According to vdW-DF-cx, ScInS3 (space group Cmc21) has an enthalpy of formation of -1.26 eV atom⁻¹. At the r2SCAN+rVV10 level, KCdCl3 (space group Pnma) (spin-unpolarized) shows a ρ_calc of 3.01 g/cc and a crystal binding energy relative to isolated atoms of 2.97 eV atom⁻¹. In experiments on KCdCl3 (E24, Pnma), the density is 3.33 g/cm³. At the r2SCAN level, In2TeS4 (101) (space group I4/m) shows a surface energy per unit area of 0.34 J m⁻². At the r2SCAN level, WRh (100) (space group Pmma) shows an E_vac − EF of 4.82 eV.